Calculated properties

rev-vdW-DF2 gives an ordered monolayer of the amine C10H6F17N (R-NH2 → RNH2*, R = 1H,1H,2H,2H-perfluorodecyl) on clean Cu(111) (2.6 molecules per square nanometre, with 1 in the computational cell) a gauche defect count of the molecular tails of 0 per cell, a mean number of surface anchoring bonds of 1 per molecule and a bond distance between the adsorbate N and the surface Cu of 2.14 Å.

r²SCAN+rVV10//rev-vdW-DF2 predicts that an adlayer of OH on Ni/Si-terminated NiSi(111) (1.16 nm² cell) (remark: not checked against measurements) has an integral formation energy per adsorbate at 0.9 nm⁻², H2O(g)/H2(g) references of -1.57 eV, an integral formation energy per adsorbate at 3.5 nm⁻², H2O(g)/H2(g) references of -1.52 eV, an integral formation energy per adsorbate at 5.2 nm⁻², H2O(g)/H2(g) references of -1.44 eV, an integral formation energy per adsorbate at 6.9 nm⁻², H2O(g)/H2(g) references of -1.36 eV, an integral formation energy per adsorbate at 8.6 nm⁻², H2O(g)/H2(g) references of -1.26 eV and an integral formation energy per adsorbate at 10.4 nm⁻², H2O(g)/H2(g) references of -1.15 eV.

r²SCAN+rVV10 gives a freestanding GaN thin film with (100) surfaces and 6 cation layers derived from the Fm-3m rocksalt structure (pristine surface) (remark: this method missed its lab check) an interlayer relaxation between cation layers 1 and 2 relative to the bulk (numbered from the surface, averaged over both faces) of -2.6 %, an interlayer relaxation between cation layers 2 and 3 relative to the bulk (numbered from the surface, averaged over both faces) of 0.4 % and an interlayer relaxation between cation layers 3 and 4 relative to the bulk (numbered from the surface, averaged over both faces) of -0.4 %.

DFT (PBEsol) predicts that wurtzite AlN co-doped with Zn (12.5% of cation sites) and Ge (12.5% of cation sites) (zero stress, one Al36Zn6Ge6N48 special quasirandom structure (SQS)) (remark: not checked against measurements) has an a lattice parameter of 3.131 Å and a c-axis lattice parameter of 5.048 Å.

r²SCAN-D4//ωB97X-D3(BJ) predicts that gaseous IrI (name: iridium monoiodide) (remark: not checked against measurements; includes a large, rough spin-orbit shift; probably a little low, as the bonds to iodine come out too short) has a vertical electron affinity of 1.72 eV.

r²SCAN+rVV10//rev-vdW-DF2 gives the reaction CH3OH* → CH2OH* + H* on Mo(110) precovered with 2.7 CH2CHCH2 per nm² (1.12 nm² cell) (remark: the same calculation in rev-vdW-DF2 missed its lab check on clean surfaces' barriers) a barrier height from the adsorbed reactant to the transition state of 0.87 eV, an ETS − E(separately adsorbed products) of 1.36 eV and a transition-state destabilization relative to the clean surface, both energies referenced to the gas (positive = less stable) of 0.37 eV.

B3LYP-D4/C-PCM with no outer waters predicts that aqueous [Cu(CN)3]²⁻ (trigonal planar, singlet, ligand bound by 3 C; ligand, in any protonation state: cyanide) has a highest harmonic vibrational frequency of 2201 1/cm.

harmonic transition-state theory on r²SCAN+rVV10//rev-vdW-DF2 predicts that the reaction Ru(tmm)(CO)3* → Ru(CH2C(CH)CH2)(CO)3* + H* on Ru(0001) precovered with 10.1 H per nm² (1.59 nm² cell, tmm: trimethylenemethane) (remark: the same calculation in rev-vdW-DF2 missed its lab check on clean surfaces' barriers; an adsorbed state may be short-lived; the search may have missed a lower arrangement of the layer; may be too fast, as any rise to the separated fragments isn't counted) has a log10 of the rate constant of the forward reaction in s⁻¹ at 200 °C of 12.0, a log10 of the rate constant of the forward reaction in s⁻¹ at 300 °C of 12.2 and a log10 of the rate constant of the forward reaction in s⁻¹ at 400 °C of 12.4.

ωB97M-V//ωB97X-D3(BJ) predicts that the gas-phase dissociation TiCl(OMe) → Ti(OMe) + Cl (remark: not checked against measurements; a ground state's spin is unsure) has a BDE at 0 K of 5.28 eV.

a collision-limit estimate on ωB97M-V//PBE0-D3(BJ) gives the gas-phase reaction Bi(OMe)3 → Bi(OMe)2 + OMe (remark: not checked against measurements) an upper bound on log10(k∞/s⁻¹) at 200 °C of -9.9, an upper bound on log10(k∞/s⁻¹) at 300 °C of -4.9 and an upper bound on log10(k∞/s⁻¹) at 400 °C of -1.4.

HSE06 on r²SCAN+rVV10 geometries predicts that planar-constrained hexagonal h-GaN with 50% of the cations replaced by Sc (wz (0001) in-plane lattice, ε∥ = -3%, 1 SQS, Ga24Sc24N48) (remark: not checked against measurements) has an energy referenced to the wurtzite film of 378.9 meV per formula unit.

ωB97M-V/SMD//B3LYP-D4 predicts that Si–O bond scission in aqueous SiF3-OSiH3, a molecular model of SiO2, by H2O with the aid of H2SO4 (with 3 extra water molecules treated explicitly, 1 mol L⁻¹ preassembled etchant, via an associative pathway) (remark: this method missed its lab check) has a reactant complex (RC) electronic energy relative to infinitely separated reactants of -29.8 kJ/mol, an electronic energy of TS1 (Si–O bond formation) relative to the isolated reactants of -18.9 kJ/mol, an electronic energy of formation of the first intermediate (adduct) from the isolated reactants of -37.3 kJ/mol, an electronic energy of the second transition state (hydrogen transfer) with respect to the isolated reactants of -21.0 kJ/mol, a ΔE_elec of INT2 (adduct) vs. separated reactants of -24.9 kJ/mol and an E_elec(TS3, H transfer) − ΣE_elec(isolated reactants) of -10.7 kJ/mol.

ωB97X-D3(BJ) predicts that gaseous WEtCl5 (name: pentachloro(ethyl)tungsten) has a zero-point energy EZP of 1.969 eV.

r²SCAN molecular dynamics gives a primary C recoil in carbon (Fd-3m, No. 227) (PKA coordinated by 4 C, 184-atom supercell, 0 K, recoil direction [-1 0.19 0], 47° from the direction to a bonded neighbor, impact parameter 0.7 Å with the C atom 3.5 Å ahead) (remark: not checked against measurements; from the kinematics of one head-on collision with a free atom) a lowest H ion impact energy that can deliver the threshold recoil for any residual damage of 120 eV, a lowest He ion impact energy that can deliver the threshold recoil for any residual damage of 45.6 eV, a lowest B ion impact energy that can deliver the threshold recoil for any residual damage of 34.3 eV, a lowest F ion impact energy that can deliver the threshold recoil for any residual damage of 36.0 eV, a lowest Ar ion impact energy that can deliver the threshold recoil for any residual damage of 48.1 eV and a lowest As ion impact energy that can deliver the threshold recoil for any residual damage of 71.8 eV.

CCSD(T)//ωB97X-D3(BJ) gives the gas-phase dissociative electron attachment e⁻ + SiMeI3 → SiI3 + CH3⁻ (remark: not checked against measurements) a thermochemical reaction threshold ΔE(0 K) of 3.56 eV.

HSE06 on r²SCAN geometries predicts that an In atom (bonded to 6 O; 3.02 Å from the defect) at interstitial H (charge -1; as H on metal; nearest metals Zn at 1.7 Å, In at 2.3 Å, In at 2.4 Å, In at 2.5 Å and In at 3.0 Å) in In-Ga-Zn oxide (amorphous, 4:1:1 metal atomic ratio) (remark: such values missed their lab check, which had only other elements; a learned potential made the glass; usually not the lowest form at this charge; includes a lasting rearrangement of the glass; the sign means little, as η is near 1) has a ¹¹⁵In quadrupolar coupling constant C_Q of -121 MHz.

r²SCAN-D4//ωB97X-D3(BJ) predicts that the gas-phase dissociative ionization e⁻ + YCl3(OMe2) → YCl2(OMe2)⁺ + Cl + 2 e⁻ (remark: not checked against measurements) has a thermochemical reaction threshold ΔE(0 K) of 11.03 eV.

RPBE predicts that the Si vacancy on Si-terminated fluorite CoSi2(111) (ideal cut, lowest-energy termination) (remark: the same calculation in r2SCAN missed its lab check on pure metals' adatoms; this ideal face wouldn't be stable in equilibrium) has an Em of 0.94 eV and a Q (E_f + Em) for the stoichiometric crystal at 300 °C of 2.05 eV.

ωB97M-V without VV10//ωB97X-D3(BJ) predicts that gaseous Mo(MeCp)(CO) (name: carbonyl(methylcyclopentadienyl)molybdenum) (remark: not checked against measurements; a ground state's spin is unsure) has an orientationally averaged static electronic polarizability of 18.2 Å3.

r2SCAN meta-GGA gives an O atom (of a hydroxyl; neighbours Zn at 2.12 Å (which has 4 O), In at 2.25 Å (5 O), In at 2.40 Å (6 O); H at 0.970 Å; 0.97 Å from the defect) at interstitial H (charge +1; as a hydroxyl; nearest metals In at 2.8 Å, Zn at 2.9 Å, In at 3.0 Å, Zn at 3.0 Å and In at 3.1 Å) in amorphous InGaZnO4 of low density (5.24 g/cm³) (remark: not checked against measurements; a learned potential made the glass; includes a lasting rearrangement of the glass; without the cell's charged background, about 0.2 eV higher per unit of positive charge; with the core hole its sign may differ) an initial-state O 1s core-level binding energy shift relative to the O average in the defect-free film of 0.18 eV and an initial-state oxygen 1s core-electron binding energy minus that of the same atom without the defect of 1.02 eV.

ωB97M-V//ωB97X-D3(BJ) gives gaseous RhHF2⁻ (anion of: difluorohydridorhodium) a spin degeneracy of the electronic ground state of 2.

scalar-relativistic ωB97M-V gives a pair of neutral H and C atoms in vacuum (lowest-lying state found, measured from the free-atom dissociation limit) (remark: not checked against measurements) a two-body interaction energy at 0.25 Å separation of 128.5 eV, a two-body interaction energy at 0.3 Å separation of 89.37 eV, a two-body interaction energy at 0.35 Å separation of 62.87 eV, a two-body interaction energy at 0.4 Å separation of 44.30 eV, a two-body interaction energy at 0.45 Å separation of 31.03 eV and a two-body interaction energy at 0.5 Å separation of 21.42 eV.

HSE06 hybrid DFT predicts that TiRuGe (Ima2, No. 46) (DFT-r2SCAN optimised structure, c0 < a0 < b0) has a product of bulk resistivity and electron mean free path for current along a, with constant mean free path of 27.7 ×10⁻¹⁶ Ω m², a resistivity–mean free path product for transport along b, constant-λ approximation of 102 ×10⁻¹⁶ Ω m², a (ρ₀λ)_c, constant mean free path of 65.6 ×10⁻¹⁶ Ω m² and a ρ0λ from the directionally averaged conductivity in the constant-mean-free-path approximation of 49.0 ×10⁻¹⁶ Ω m².

a mean-field microkinetic model on r²SCAN+rVV10//rev-vdW-DF2 (worse than guessing on published processes) predicts that thermal ALD of RuSi on Ru/Si-terminated CsCl-type RuSi(110) from Ru(chd)(CO)3, then SiH3CH3 (doses: 10 Pa for 2 s then 100 Pa for 10 s, with 5 s purges, chd: 1,3-cyclohexadiene) (remark: this model missed its lab check; growth from the precursor alone may be false; the model has no sink for the precursor's carbon, so any that stays limits growth; no growth of RuSi, with solid C favoured; that may be false, as this functional puts deposition too far uphill) has a net growth per cycle (GPC) of Ru at 200 °C of 0.00 atoms/nm², a net growth per cycle (GPC) of Si at 200 °C of 0.00 atoms/nm², a net growth per cycle (GPC) of Ru at 300 °C of 0.00 atoms/nm², a net growth per cycle (GPC) of Si at 300 °C of 0.00 atoms/nm², a net growth per cycle (GPC) of Ru at 400 °C of 0.14 atoms/nm² and a net growth per cycle (GPC) of Si at 400 °C of 0.20 atoms/nm².

LAK on r²SCAN geometries predicts that an In atom (bonded to 6 O; 3.84 Å from the defect) at an O vacancy (charge 0; the missing O was bonded to 3 In; nearest metals In at 1.8 Å, In at 1.9 Å, In at 2.5 Å, In at 3.2 Å and Zn at 3.5 Å) in In-Ga-Zn oxide (amorphous, 2:1:2 metal atomic ratio) (remark: such values missed their lab check, which had only other elements; a learned potential made the glass) has a ¹¹⁵In quadrupolar coupling constant C_Q of -295 MHz.

LAK + Boltzmann transport with a constant mean free path predicts that SrPtIn4 (Cmcm) (r2SCAN structure, axes a < c < b) (remark: not checked against measurements) has a [ρ(B) − ρ(0)]/ρ(0) (orbital, B ⊥ J, mean of three axes, Bλ = 100 T nm) of 3.3 %, a [ρ(B) − ρ(0)]/ρ(0) (orbital, B ⊥ J, mean of three axes, Bλ = 1000 T nm) of 62 %, a three-axis-averaged longitudinal orbital magnetoresistance at Bλ = 100 T·nm of 1.1 % and a three-axis-averaged longitudinal orbital magnetoresistance at Bλ = 1000 T·nm of 18 %.

HISS + one-dimensional multiphonon theory with HSE06 coupling predicts that iron in an interstitial position in beta-trisilicon tetranitride (total spin moment of 2 μB in the 0 charge state and 3 μB in the -1 charge state, with a metastable structure in the 0 charge state) (remark: a lower electronic state was found; from an extrapolated curve; other routes probably dominate; depends on where the coupling is taken; such values missed their lab check badly, and real capture can be far faster) has a direct multiphonon-emission cross section for valence-band hole capture at 300 K, q = -1 of 6e-22 cm².

r²SCAN+rVV10 gives a substitutional yttrium impurity at the antimony site in rhombohedral diantimony tritelluride a dNN(Y–Te) at q = 0 of 3.07 Å and an Y dopant offset from the lattice site at q = 0 of 0.11 Å.

DFT (PBEsol) predicts that wurtzite GaN with Mg on 12.5% of the cation sites and compensating vacancies on 4.17% of the N sites (stress-free, one quasi-random Ga42Mg6N46 cell) (remark: the same calculation in HSE06 missed its lab check) has a calculated band gap (counting any defect levels) of 0.5 eV.

B2GP-PLYP-D3(BJ)//ωB97X-D3(BJ) gives the gas-phase ion-pair formation e⁻ + GaMe(nPr) → GaMe⁺ + nPr⁻ + e⁻ (remark: not checked against measurements) a thermochemical reaction threshold ΔE(0 K) of 9.12 eV.

r²SCAN+rVV10 gives the band of the rock of BH2 bonded to two Si (one mode per cell) at the reacting site after the step BH3(g) + H* → BH2* + H2(g) (at a surface Si atom) on H-capped (001) face of silicon with 2×1 periodicity (2.4 nm² surface cell) (remark: the product may have lower forms) a contribution of the assigned motion to the band of 77 %.

HSE06 (partly with r²SCAN force constants) + T-matrix and Boltzmann transport predicts that a substitutional oxygen impurity at the carbon site in 4H-carborundum (4H, hexagonal carbon site, +2 charge state, defect density 1e20 cm⁻³, electron-phonon scattering neglected) (remark: the same calculation in r2SCAN missed its lab check on dopants that give free carriers; the defect's scattering is probably a little low) has an average rate of phonon scattering by defects at 2 THz from bond-stiffness changes alone of 0.15 ns⁻¹, an average rate of phonon scattering by defects at 3 THz from bond-stiffness changes alone of 1.0 ns⁻¹, an average rate of phonon scattering by defects at 4 THz from bond-stiffness changes alone of 5.2 ns⁻¹, an average rate of phonon scattering by defects at 6 THz from bond-stiffness changes alone of 190 ns⁻¹, an average rate of phonon scattering by defects at 8 THz from bond-stiffness changes alone of 65 ns⁻¹ and an average rate of phonon scattering by defects at 12 THz from bond-stiffness changes alone of 94 ns⁻¹.